{"compound": "3C-SiC", "space_group": "F-43m", "system": "P on Si's site next to a vacancy of Si, 3C polytype, charge -1, spin 1, about Cs symmetry, nucleus: Si with 4 C at 1.83 to 1.91 Å, 3.66 Å from the atom with the most spin, mean of 2 alike", "method": "HSE06", "remark": "the isotropic part lacks core polarization", "Si-29 contact hyperfine constant [MHz]": 10.9, "axial spin-dipolar term b of the ²⁹Si A-tensor (A∥ = a_iso + 2b) [MHz]": -0.44}
{"compound": "Si", "system": "Zn-Se pair (ZnSi–SeSi), charge +1, spin 1/2, about Cs symmetry, nucleus: Si with 1 Zn at 2.33 Å and 3 Si at 2.33 to 2.34 Å, 4.0 Å from the atom with the most spin", "method": "PBEsol on HSE06 geometries", "remark": "probably depends on the cell's size; rough, as it's sensitive to the k-mesh; the isotropic part lacks core polarization", "Si-29 contact hyperfine constant [MHz]": 5.09, "axial spin-dipolar term b of the ²⁹Si A-tensor (A∥ = a_iso + 2b) [MHz]": -1.30}